Compound; Case; Theory; Remark; Result
adsorbed Si2Cl6 on NiSi(111) (mixed Ni/Si termination, PF3 precoverage 2.6 nm⁻²); 1.16 nm² surface supercell; RPBE//rev-vdW-DF2; the same calculation in rev-vdW-DF2 missed its lab check on clean surfaces; "adsorption energy (negative if bound) 0.32 eV; change in adsorption energy from the clean surface (positive if weaker) -0.07 eV"
Si3H8 adsorbed on Si-terminated tetragonal WSi2(112) precovered with 14.5 Si per nm²; 1.24 nm² cell; rev-vdW-DF2; "this method missed its lab check on clean surfaces; the surface itself rearranges; the layer rearranges into a lower form than its reference; an adsorbed state may be short-lived; the search may have missed a lower arrangement of the layer"; "adsorption energy (negative if bound) -0.81 eV; change in adsorption energy from the clean surface (positive if weaker) -0.26 eV"
BH3* on (CH3)3CN-precovered Mo(321), 3.0 (CH3)3CN nm⁻²; 1.67 nm² surface supercell; RPBE//rev-vdW-DF2; "the same calculation in rev-vdW-DF2 missed its lab check on clean surfaces; the layer rearranges into a lower form than its reference; the search may have missed a lower arrangement of the layer"; adsorption energy (negative if bound) -2.35 eV
Ru(EtCp)(dmpd) adsorbed on Ru(10-15) precovered with 5.9 NH per nm²; 1.69 nm² cell, dmpd: 2,4-dimethylpentadienyl; rev-vdW-DF2; "this method missed its lab check on clean surfaces; the layer rearranges into a higher form than its reference, and a lower one may exist; the search may have missed a lower arrangement of the layer"; "adsorption energy (negative if bound) -2.04 eV; change in adsorption energy from the clean surface (positive if weaker) 2.09 eV"